PdZr₆Se₂ [P6̄2m], (101̄0) slab, 19.3 Å slab; hybrid DFT (HSE06) (remark: doubtful: it includes the strain energy of another functional's geometry); surface energy γ: 1.3 J m⁻²
In5N3P2 [R3m], (11-20) surface, 5.6 Å film; DFT (r2SCAN); avg. NN distance r_NN: 2.229 angstrom; height difference between the highest and lowest nuclei in the film: 4.817 angstrom; shortest nearest-neighbor distance: 2.068 angstrom
AlCoBe₄ [F4̄3m]; DFT (LDA); calculated largest eigenvalue gap in the neighborhood of the Fermi level: 0.440 eV; calculated energy separation between the highest filled and lowest empty states: 0.440 eV
SnPb₄S₅ [C2/m], (010) slab, 8.3 Å slab; SevenNet-l3i5 (machine-learned potential); surface energy γ: 0.2 J m⁻²